DFT results

Crystal & Symmetry & Case & Method & Remark & Result & measured \\
\hline
fcc Co & - & - & MEAM (force field) & - & longitudinal speed of sound in a polycrystal 5.946 km/s; transverse speed of sound in a polycrystal 3.162 km/s; elastic Debye temperature 472.1 K & Debye temperature = 410 K (cubic); Co (P63/mmc): longitudinal speed of sound = 5.88 km/s (293 K), transverse speed of sound = 3000 m/s \\
BaSnGe$_3$O$_9$ & P$\bar{6}$c2, #188 & at p = 16 GPa & DFT (PBEsol) & - & change in volume -11.57 % & - \\
cubic CsPbF$_3$ & Pm$\bar{3}$m, #221 & +0.75% [001] uniaxial strain & HSE06 hybrid DFT & - & calculated band gap 3.70 eV & - \\
Hf$_2$VN$_3$ & Immm, #71 & ferromagnetic order & DFT (PBE) & - & net moment 0.22 μB/atom & - \\
HfMoN$_2$ & C2/m, #12 & - & DFT (PBEsol) & - & density of states within about 0.2 eV of the Fermi level 0.237 states/eV per atom & - \\
alpha-Ga$_2$O$_3$ & - & -1.5% (0001) biaxial strain & DFT (PBEsol) & - & hole mass (harmonic mean over directions) 1.268 m_e; energy relative to the unstrained cell 7.149 meV/atom; mean in-plane stress, positive in tension -7.228 GPa & - \\
SiO2 & I41/amd & +4.5% biaxial strain in the (100) plane & revPBE & - & energy relative to the unstrained cell 43.84 meV/atom; mean in-plane stress, positive in tension 15.87 GPa & - \\
Sr$_2$ZrRuO$_6$ & I4/m, #87 & with the lattice vectors of Sr$_2$HfZrO$_6$ & DFT (PBEsol) & - & mean distance to the nearest neighbour 2.154 Å; mean distance from the Ru site to its 6 nearest neighbours 2.008 Å & - \\
HfNbSn2S8 & Cm & +1% biaxial strain in the (100) plane & PBE+D3(BJ) & - & density of states within about 0.4 eV of the Fermi level 0.219 states/eV per atom; energy relative to the unstrained cell 1.679 meV/atom; mean in-plane stress, positive in tension 1.365 GPa & - \\
Hf$_3$TiN$_4$ & Pm$\bar{3}$m, #221 & +3% (001) biaxial strain & DFT (PBEsol) & - & density of states within about 0.2 eV of the Fermi level 0.390 states/eV per atom; energy relative to the unstrained cell 35.76 meV/atom; mean in-plane stress, positive in tension 16.96 GPa & - \\
Fe$_2$Mn & I4/mmm, #139 & -1.5% [110] uniaxial strain & DFT (PBEsol) & doubtful & mean transverse strain 0.681 % & - \\
TaWCN & Pmn2$_1$, #31 & - & PET-MAD-S 1.6 (machine-learned potential) & - & energy of formation -0.66 eV/atom & - \\
PbGe7 & P3m1 & at 4 GPa & PET-OMAD-S (machine-learned potential) & - & volume 23.4 Å³/atom & - \\
PbGa$_2$H$_2$ & P$\bar{3}$m1, #164 & - & optB88-vdW & - & density of states within about 0.2 eV of the Fermi level 0.168 states/eV per atom & - \\
Ge2Sb2Se2Te3 & Cm & +1.5% biaxial strain in the (100) plane & DFT (PBEsol) & - & energy relative to the unstrained cell 3.925 meV/atom; mean in-plane stress, positive in tension 1.546 GPa & - \\
Pb2ZnF6 & I4/mmm & at 5 GPa & rVV10 & - & mean electron mass 0.86 m_e & - \\